According to HSE, Fr2NbSeBr5 [I4mm] has a lattice constant a of 7.826 Å, a lattice parameter c of 11.35 Å, a density of 4.863 g/cm^3, an avg. NN distance r_NN of 2.837 Å and a smallest interatomic separation of 2.305 Å.
At the r²SCAN+rVV10 level, Au substituting for In (site 2 of 2) in epsilon-InSe [P-6m2] (1 in 16) shows a lattice constant a of 4.055 Å, a lattice parameter c of 16.36 Å, a doped-site bond distance d_avg, averaged over the 4 nearest neighbours of 2.567 Å and a ΔV_atom/V_atom of -1.092 %.
According to r²SCAN, NbRhP [#62] has a lattice constant a of 6.350 Å, a unit-cell parameter b of 3.746 Å and a lattice parameter c of 7.154 Å.
At the r²SCAN level, the point defect Ta_{Ti} in beta-aluminium titanate (1 in 6) shows a lattice constant a of 3.599 Å, a unit-cell parameter b of 9.379 Å, a lattice parameter c of 9.739 Å, a doped-site bond distance d_avg, averaged over the 6 nearest neighbours of 1.986 Å and a ΔV_atom/V_atom of 1.237 %.
At the r²SCAN level, the point defect Al_{Zn} in Cu3Zn [#194] (1 in 6) shows a lattice constant a of 5.131 Å, a lattice parameter c of 4.197 Å, a doped-site bond distance d_avg, averaged over the 12 nearest neighbours of 2.569 Å and a ΔV_atom/V_atom of 0.228 %.
According to r²SCAN, Zr4C3Si [P63/mmc] has a lattice constant a of 3.347 Å and a lattice parameter c of 24.20 Å.
At the r²SCAN level, Pb6S5Se [#164] shows a lattice constant a of 4.247 Å and a lattice parameter c of 20.81 Å.
According to r²SCAN, the point defect Pt_{Al} (next to 6 Al and 8 Ru) in Ru2Al3 [#139] (1 in 15) has a lattice constant a of 3.089 Å, a lattice parameter c of 14.29 Å, a doped-site bond distance d_avg, averaged over the 14 nearest neighbours of 2.802 Å and a ΔV_atom/V_atom of 0.848 %.
According to r²SCAN, P substituting for N (next to 1 In, 3 Sc and 2 Y) in Y2Sc3In3N8 [Cmm2] (1 in 16) has a lattice constant a of 6.759 Å, a unit-cell parameter b of 9.343 Å, a lattice parameter c of 6.707 Å, a doped-site bond distance d_avg, averaged over the 6 nearest neighbours of 2.513 Å and a ΔV_atom/V_atom of 4.066 %.
At the r²SCAN+rVV10 level, TiNiSnS3 [P21/m] shows a lattice constant a of 7.208 Å, a unit-cell parameter b of 3.490 Å, a lattice parameter c of 9.541 Å, a density of 4.798 g/cm^3, an avg. NN distance r_NN of 2.382 Å and a β (conventional cell) of 112.0 degrees.
At the r²SCAN level, the point defect Cl_{S} (site 5 of 6) in Mg3CdZn2S6 [#160] (1 in 18) shows a lattice constant a of 3.964 Å, a lattice parameter c of 59.15 Å, a doped-site bond distance d_avg, averaged over the 4 nearest neighbours of 2.658 Å and a ΔV_atom/V_atom of 1.383 %.
According to HSE, the point defect Fe_{Mn} in MnSnF6 [#2] (1 in 4) has a lattice constant a of 5.574 Å, a unit-cell parameter b of 5.587 Å, a lattice parameter c of 5.701 Å, a doped-site bond distance d_avg, averaged over the 6 nearest neighbours of 2.083 Å and a ΔV_atom/V_atom of -1.491 %.
At the r²SCAN level, Au substituting for Cu in CoNiCuAl2 [P3m1] (1 in 6) shows a lattice constant a of 3.934 Å, a lattice parameter c of 4.901 Å, a doped-site bond distance d_avg, averaged over the 11 nearest neighbours of 2.685 Å and a ΔV_atom/V_atom of 1.483 %.
At the r²SCAN level, S substituting for F in SrCaNF [R3m] (1 in 13) shows a lattice constant a of 3.652 Å, a lattice parameter c of 18.14 Å, a doped-site bond distance d_avg, averaged over the 6 nearest neighbours of 2.796 Å and a ΔV_atom/V_atom of 2.393 %.
According to GGA-PBEsol, the point defect Er_{Y} in YRhH6 [#166] (1 in 4) has a lattice constant a of 4.381 Å, a lattice parameter c of 11.37 Å, a doped-site bond distance d_avg, averaged over the 12 nearest neighbours of 2.397 Å and a ΔV_atom/V_atom of -0.143 %.
According to HSE, ordered Hf0.5Ti0.5O2 [#30] has a lattice constant a of 5.018 Å, a unit-cell parameter b of 4.759 Å and a lattice parameter c of 5.646 Å.
At the r²SCAN level, TiGeO4 [#119] shows a lattice constant a of 3.708 Å, a lattice parameter c of 9.628 Å, a density of 4.627 g/cm^3, an avg. NN distance r_NN of 1.897 Å and a smallest interatomic separation of 1.889 Å.
According to r²SCAN, BaSn2Te3 [C2/m] has a lattice constant a of 8.079 Å, a unit-cell parameter b of 4.665 Å, a lattice parameter c of 11.55 Å, a density of 5.779 g/cm^3, an avg. NN distance r_NN of 3.274 Å and an average distance d_avg from Sn to the 6 nearest atoms of 3.237 Å.
According to r²SCAN, Pt7AlGe2 [#139] has a lattice constant a of 3.983 Å and a lattice parameter c of 19.97 Å.
At the GGA-PBEsol level, the point defect Ir_{Pt} in L10 CoPt (12.5% Ir) shows a lattice constant a of 2.657 Å, a lattice parameter c of 3.654 Å, a doped-site bond distance d_avg, averaged over the 12 nearest neighbours of 2.616 Å and a ΔV_atom/V_atom of -0.362 %.
According to GGA-PBEsol, Ga3Al5PAs7 [Pm] has a lattice constant a of 9.770 Å, a unit-cell parameter b of 3.993 Å and a lattice parameter c of 9.772 Å.
At the r²SCAN level, the point defect Li_{Hg} in AgHg2InTe4 [#121] (1 in 8) shows a lattice constant a of 6.534 Å, a lattice parameter c of 12.88 Å, a doped-site bond distance d_avg, averaged over the 4 nearest neighbours of 2.735 Å and a ΔV_atom/V_atom of -1.439 %.
At the r²SCAN level, the point defect Ta_{Pb} in rock-salt lead(II) selenide [#225] (1 in 16) shows a lattice constant a of 6.138 Å, a doped-site bond distance d_avg, averaged over the 6 nearest neighbours of 2.732 Å and a ΔV_atom/V_atom of -2.120 %.
At the r²SCAN level, Pt substituting for Pd in CaPdSi [P21/c] (1 in 8) shows a lattice constant a of 5.904 Å, a unit-cell parameter b of 5.778 Å, a lattice parameter c of 7.745 Å, a doped-site bond distance d_avg, averaged over the 3 nearest neighbours of 2.405 Å and a ΔV_atom/V_atom of 0.157 %.